Simulation summary

HfN [#225], unsupported 0.39-nm-thick nanosheet with (111) faces, made, 3 atomic planes, top and bottom surfaces terminated by hafnium; r²SCAN (remark: not checked against measurements; magnetic here, unlike the bulk, perhaps spuriously); formation energy per atom relative to the bulk compound at 0 K (chemical potential of excess atoms taken from hafnium metal): 0.743 eV/atom; excess energy per unit nominal surface area at 0 K with metallic hafnium as the reference for surplus atoms: 2.03 J m⁻²
aqueous cleavage of the Si-N bond of Si(NHSiH<sub>3</sub>)<sub>2</sub>(OH)-NHSiH<sub>3</sub> (a cluster model of silicon nitride) by H<sub>2</sub>O<sub>2</sub> with its O-O bond intact, 3 additional explicit water molecules, 1 M etchant, associative mechanism; ωB97M-V/SMD//B3LYP-D4 (remark: this method missed its lab check); Gibbs free energy of the reactant complex relative to the separated reactants at 25 °C: 23.1 kJ/mol; G<sub>rel</sub> of the 1st TS (forming Si–O bond, 25 °C, zero at separated reactants): 95.2 kJ/mol; free energy of the adduct intermediate relative to the isolated reactants at 25 °C: 40.4 kJ/mol; Gibbs free energy change ΔG on going from the separated reactants to the second TS (Si–N scission) at 25 °C: 40.6 kJ/mol; Gibbs energy ΔG of the post-reactive complex relative to the reactants at infinite separation (25 °C): 5.1 kJ/mol
MgO [Fm-3m], Fe on Mg's site, charge 0, spin 2, about C2h symmetry, nucleus: O with 5 Mg at 2.06 to 2.10 Å and 1 Fe at 2.15 Å, 2.15 Å from the atom with the most spin, mean of 4 alike; DD-PBE0 on HSE06 geometries; isotropic part of the ¹⁷O hyperfine tensor: -9.42 MHz; anisotropic ¹⁷O hyperfine coupling constant b (A∥ = a + 2b): -1.82 MHz; C<sub>Q</sub>(¹⁷O): -0.68 MHz; local spin population from Voronoi analysis: 0.042 electrons
rutile SnO<sub>2</sub> [#136], Bi dopant on a Sn site (Bi<sub>Sn</sub>), charge 0, spin 1/2, about D2h symmetry, nucleus: Sn with 6 O at 2.04 to 2.07 Å, 3.76 Å from the atom with the most spin, mean of 4 alike; DD-PBE0 on HSE06 geometries (remark: the isotropic part lacks core polarization); ¹¹⁹Sn isotropic hyperfine parameter: -119 MHz; ¹¹⁹Sn dipolar hyperfine coupling T (A∥ = a<sub>iso</sub> + 2T): -2.82 MHz
the aqueous cleavage of the Si-H bond of SiH(OH)2-H by F⁻, 3 further explicit waters, etchant at 1 mol/L, an alternative to the lowest path found, associative path; DLPNO-CCSD(T)/CBS//B3LYP-D4 plus ωB97M-V/SMD solvation (remark: this method missed its lab check); activation free energy at 25 °C (largest rise from the reactants or any earlier minimum): 87.4 kJ/mol
elementary step AlH(CH<sub>3</sub>)<sub>2</sub>Cl* + * → AlH(CH<sub>3</sub>)<sub>2</sub>* + Cl* on Ni<sub>2</sub>Al<sub>3</sub>(10-11) with Al termination; optB88-vdW//rev-vdW-DF2 (remark: this method puts whole depositions too far uphill); ΔE<sub>r</sub> (each adsorbed species calculated separately): -0.15 eV
Re [P63/mmc], free-standing 2.23 nm thick (0001) film, 10 atomic layers, 300 K, current along [1-100]; r²SCAN (remark: not checked against measurements); conductance per unit width in the ballistic limit: 29.9 G₀/nm; ballistic conductance normalised to cross-sectional area: 1.04 ×10¹⁵ S/m²; ratio of ballistic conductance per cross-sectional area to that of the bulk: 0.934; electrical conductivity normalized to the bulk value for the same constant relaxation time: 0.923
a regular Ge-Ge bond with added F near the interface of nitrided GeO2 on Ge(001), 1.1 Å into the Ge from interface 2; TASK (remark: one site in one model; the passivant doesn't stay bonded at the defect; the same calculation in HSE06 missed its lab check); defect level (+1/-1) above E<sub>V</sub> of germanium: 0.12 eV
a-Ga-Zn-O (cation ratio Ga:Zn = 5:1), O atom (bonded to 2 Ga and 1 Zn; 2.39 Å from the defect) at an O vacancy (charge +2; the missing O was bonded to 2 Ga and 1 Zn; nearest metals Zn at 2.1 Å, Ga at 2.4 Å, Ga at 2.6 Å, Ga at 2.9 Å and Ga at 3.2 Å); r²SCAN (remark: not checked against measurements; a learned potential made the glass; without the cell's charged background, about 0.2 eV higher per unit of positive charge; with the core hole its sign may differ); O 1s binding energy shift without final-state effects, relative to the O average in the defect-free film: 0.15 eV; defect-induced initial-state shift in the O 1s binding energy of the same atom: 0.44 eV
elementary step Si<sub>3</sub>H<sub>8</sub>* + I* → SiH<sub>3</sub>SiH<sub>2</sub>SiH<sub>2</sub>* + HI* on hexagonal MoSi<sub>2</sub>(10-11) with Si termination; harmonic transition-state theory on RPBE//rev-vdW-DF2 (remark: a bond is so stretched that an adsorbate may be little more than its pieces; the surface itself rearranges; the barrier may be too low, as DFT didn't follow the whole path); log₁₀(k_−1/s⁻¹), reverse step, per site with θ = 1 for each reacting adsorbate, T = 300 °C: 4.6
HfSiO<sub>4</sub> [#141], O-site vacancy complexed with a F dopant on an O site (V<sub>O</sub>–F<sub>O</sub>), charge +3, atom: Hf with 7 O at 2.08 to 2.28 Å and 1 F at 2.20 Å, 2.2 Å from the defect; r²SCAN ΔSCF (remark: such values missed their lab check, which had only other elements; the frozen core may make Hf's shifts 10 to 20% too large); Hf 4f core-level binding energy shift from the defect-free crystal: 0.89 eV; initial-state component of the hafnium 4f XPS chemical shift, referenced to the defect-free host: 0.82 eV; core-hole screening component of the hafnium 4f XPS chemical shift vs. the defect-free crystal: 0.07 eV
amorphous In-Ga oxide (In:Ga = 3:1), O atom (bonded to 3 In and 1 Ga at 1.81 to 2.62 Å), defect-free, quenched sample 5; r²SCAN with semicore states (remark: such values missed their lab check; a learned potential made the glass; the sign means little, as η is near 1); C_Q (e²qQ/h) of ¹⁷O: -2.74 MHz
reaction 26 HfSi(s) + Hf(N(CH3)2)3Cp(g) → 13 HfSi2(s) + 11 HfC(s) + 3 HfN(s) + 23/2 H2(g); rev-vdW-DF2 (remark: this method missed its lab check, putting depositions too far uphill); reaction energy (electronic): -9.25 eV; Δ<sub>r</sub>G at 200 °C, p<sub>i</sub> = 1 bar for every gas: -17.76 eV; Δ<sub>r</sub>G at 300 °C, p<sub>i</sub> = 1 bar for every gas: -18.91 eV; Δ<sub>r</sub>G at 400 °C, p<sub>i</sub> = 1 bar for every gas: -20.13 eV
conversion of [TeO(OH)<sub>2</sub>(H<sub>2</sub>O)] to [Te(C<sub>2</sub>H<sub>3</sub>O<sub>2</sub>)(OH)<sub>3</sub>(H<sub>2</sub>O)] by uptake of one C<sub>2</sub>H<sub>4</sub>O<sub>2</sub> molecule in water, ligand, in any protonation state: acetate; PBE0-D3(BJ)/SMD//B3LYP-D4 with no outer waters (remark: not checked against measurements, and ωB97M-V/SMD's mean absolute error on binding constants is 9.3 log units); base-10 logarithm of the equilibrium constant at 25 °C: 1.6
HfO<sub>2</sub> on Al<sub>2</sub>O<sub>3</sub> (both amorphous), Hf atom (bonded to 6 O at 1.99 to 2.23 Å; 4.7 Å from the defect's centre; 1.6 Å into the amorphous HfO2 from the interface) at an O vacancy with added H (charge +3; 1.2 Å into the amorphous HfO2 from the interface) in a stack; PBEsol ΔSCF on HSE06 geometries (remark: atoms' shifts narrowly missed their lab check; one small model of the interface; includes a wider rearrangement of the stack; atoms move off their sites; the passivant doesn't stay bonded at the defect; the frozen core made Hf's shifts 21% too large in test molecules); Hf 4f core-level shift (CLS) referenced to the same atom in the defect-free cell: 0.17 eV; Hf 4f initial-state shift referenced to the same atom without the defect: 0.16 eV; final-state component of the Hf 4f CLS vs. the same atom in the defect-free cell: 0.01 eV
α-cristobalite SiO<sub>2</sub>(101) slab bearing 4.9 single silanols (≡Si-OH) per square nanometer of surface, band of the antisymmetric Si-C stretch of CH3 bonded to Si (mixed with the rock of CH3 bonded to Si; one mode per cell) at the reacting site before the step O-SiMe3* + MgCp2 → O-Mg(C5H5)* + Si(C5H5)Me3 (earlier: SiMe3(NMe2) binds at O-H and loses NMe2 as HNMe2), slab model with a cell area of 1.6 nm²; r²SCAN+rVV10 (remark: not checked against measurements; less sure, as it couples to atoms that were held); surface-normal component of the infrared intensity per cell: 0.1 km/mol